DFT results

Within r2SCAN meta-GGA, an O atom (bonded to 2 In, 1 Ga and 1 Zn; 2.90 Å from the defect) at interstitial H (charge -1; as H on metal; nearest metals Zn at 1.7 Å, In at 1.8 Å, Ga at 2.9 Å, Zn at 3.0 Å and In at 3.2 Å) in InGaZnO4 in the amorphous phase (remark: not checked against measurements; a learned potential made the glass; usually not the lowest form at this charge; includes a lasting rearrangement of the glass; without the cell's charged background, about 0.2 eV higher per unit of positive charge; with the core hole its sign may differ) is found to have an initial-state O 1s binding-energy shift (relative to its element's mean in the defect-free film) of 0.30 eV and an initial-state O 1s binding-energy shift (relative to the same atom without the defect) of 0.37 eV.